Computed values

We ran PET-OMAD-S (machine-learned potential) on HfRuPdGa (I-4m2) and found that its average volume per atom is 15.3 A^3/atom.